Simulation summary

compound  case  method  remark  result
α-cristobalite SiO2(101) with a surface chlorine density of 4.9 nm⁻²  etch step (*O)2SiCl2 + HF(g) → (*O)SiCl2F + *OH (HF breaking the Si-O back bond; once the site has reacted with 1 HCl), 1.63 nm² cell  transition-state theory on r²SCAN+rVV10  this method missed its lab check on barriers  log10 of the reaction rate per free site in s⁻¹ from the gas phase at 1 Torr and 25 °C -15.9; log10 of the reaction rate per free site in s⁻¹ from the gas phase at 1 Torr and 250 °C -8.2; log10 of the reaction rate per free site in s⁻¹ from the gas phase at 1 Torr and 600 °C -4.0; log10(k/s⁻¹) for barrier crossing from the adsorbed state at 25 °C -10.6; log10(k/s⁻¹) for barrier crossing from the adsorbed state at 250 °C -1.3
bare Ge(111), with adatoms and rest atoms (2×2)  etch step CH3Cl(g) → CH3 (on 1 Ge) + Cl (on 1 Ge) (CH3Cl breaking its C-Cl bond), 1.66 nm² cell  transition-state theory on r²SCAN+rVV10  not checked against measurements  log10 of the reaction rate per free site in s⁻¹ from the gas phase at 1 Torr and 25 °C -4.0; log10 of the reaction rate per free site in s⁻¹ from the gas phase at 1 Torr and 250 °C -1.3; log10 of the reaction rate per free site in s⁻¹ from the gas phase at 1 Torr and 600 °C 0.3; log10(k/s⁻¹) for barrier crossing from the adsorbed state at 25 °C 0.1; log10(k/s⁻¹) for barrier crossing from the adsorbed state at 250 °C 5.0; log10(k/s⁻¹) for barrier crossing from the adsorbed state at 600 °C 7.6